compound & symmetry & theory & remark & ΔEf [eV per atom] \\
\hline
TaGe & I-4m2 & SevenNet-0 (machine-learned potential) & - & 0.1 \\
As1 Nb4 P3 & P1 & DFT (r2SCAN) & doubtful: it includes the strain energy of another functional's geometry & -1.0 \\
Al3 In3 P2 Sb4 & P3m1 & DFT-LDA & doubtful: it includes the strain energy of another functional's geometry & -0.2 \\
Hg1 Mg1 Se10 & C2/m & MACE-MPA-0 (machine-learned potential) & - & -0.1 \\
In1 N5 Sc4 & R-3m & PET-OMAD-S (machine-learned potential) & - & -1.6 \\
Cd4SiS6 & Cc & DFT (PBEsol) & - & -0.7 \\
O8 Ti3 Zr1 & P2 & DFT-LDA & doubtful: it includes the strain energy of another functional's geometry & -3.5 \\
KBiRu2O6 & P4/mmm & DFT (r2SCAN) & doubtful: it includes the strain energy of another functional's geometry & -1.3 \\